According to optB88-vdW//rev-vdW-DF2, the dissociation of adsorbed SiCl4 into adsorbed SiCl3 and adsorbed Cl on the Si-terminated (111) surface of CoSi2 precovered with 9.0 Cl per nm² (1.12 nm² surface supercell) (remark: the same calculation in rev-vdW-DF2 missed its lab check on clean surfaces' barriers; the barrier may be too high, as the path starts above the reactants' lowest state; the saddle has no imaginary mode on a rigid slab; the surface itself rearranges; the layer rearranges into a higher form than its reference, and a lower one may exist; may include a further rebuilding of the surface; the saddle is mainly another motion than the bond's breaking) has an apparent activation barrier, referenced to the gas-phase reactant of 2.45 eV and a change in transition-state energy from the clean surface, with both energies relative to the gas of 1.83 eV.
According to r2SCAN+rVV10, a top Hf atom (originally bonded to 4 O and 3 Cl) carrying 2 OH (the surface has 2 Cl fewer) on chlorinated monoclinic HfO2(-111) surface at a Cl coverage of 9.2 nm⁻² (surface unit cell of 1.31 nm²) (remark: a state may be metastable; includes the strain of a crowded layer) has a Bader atomic charge of Hf of 2.71 e, a sum of the Bader charges of the ligands of -1.35 e, a displacement of the Hf atom away from the surface of 0.18 Å, a shortest hafnium–surface bond length of 2.06 Å and a residual coordination number of the Hf atom to the surface of 4.